Calculated properties

According to a mean-field microkinetic model on rev-vdW-DF2 (worse than guessing on published processes), thermal ALD of CuAl2 on Al/Cu-terminated θ-CuAl2(101) from [CuCl]3, then Al(N(CH3)2)3, then H2 (doses: 10 Pa for 2 s then 100 Pa for 10 s then 100 Pa for 10 s, with 5 s purges) (remark: this model missed its lab check; growth may be false or begin too cold, as the functionals may put it too far downhill; growth from the precursor alone may be false; saturation is unsure, as dense layers rebuild the surface; self-limited growth, off the film's composition, with solid C favoured) has a net growth per cycle (GPC) of Al at 200 °C of 0.56 atoms/nm² and a net growth per cycle (GPC) of Cu at 200 °C of 12 atoms/nm².
At the level of a mean-field microkinetic model on rev-vdW-DF2 (worse than guessing on published processes), thermal ALD of NiAl on Al/Ni-terminated NiAl(110) from Ni(dmap)2, then Al(CH3)3 (doses: 10 Pa for 2 s then 100 Pa for 10 s, with 5 s purges, dmap: 1-dimethylamino-2-propoxide) (remark: this model missed its lab check; growth from the precursor alone may be false; the model has no sink for the precursor's carbon, so any that stays limits growth; unlimited, CVD-like growth from an endless supply of gas, off the film's composition, with solid C favoured; the co-reactant alone keeps depositing its own metal) shows a net growth per cycle (GPC) of Al at 300 °C of 5.8 atoms/nm² and a net growth per cycle (GPC) of Ni at 300 °C of 0.39 atoms/nm².
According to a mean-field microkinetic model on optB88-vdW//rev-vdW-DF2 (worse than guessing on published processes), thermal ALD of Ni2Al3 on Al-terminated Ni2Al3(10-11) from Ni(acac)2, then AlH(CH3)2 (doses: 10 Pa for 2 s then 100 Pa for 10 s, with 5 s purges, acac: acetylacetonate) (remark: this model missed its lab check; the precursor already loosens a ligand as it lands; the model has no sink for the precursor's carbon, so any that stays limits growth; the cycles deposit an excess of the co-reactant's metal, with solid C favoured; the co-reactant alone keeps depositing its own metal; not yet steady) has a net growth per cycle (GPC) of Al at 200 °C of 2.5 atoms/nm² and a net growth per cycle (GPC) of Ni at 200 °C of 0.00 atoms/nm².
At the level of a mean-field microkinetic model on RPBE//rev-vdW-DF2 (worse than guessing on published processes), thermal ALD of CuAl on Al/Cu-terminated η2-CuAl(001) (axes b < c < a) from Cu(acac)2, then AlCl3, then H2 (doses: 10 Pa for 2 s then 100 Pa for 10 s then 100 Pa for 10 s, with 5 s purges, acac: acetylacetonate) (remark: this model missed its lab check; growth from the precursor alone may be false; the precursor already loosens a ligand as it lands; the model has no sink for the precursor's carbon, so any that stays limits growth; saturation is unsure, as dense layers rebuild the surface; no growth of CuAl, with solid C favoured; that may be false, as this functional puts deposition too far uphill) shows a net growth per cycle (GPC) of Al at 100 °C of 0.00 atoms/nm² and a net growth per cycle (GPC) of Cu at 100 °C of 0.00 atoms/nm².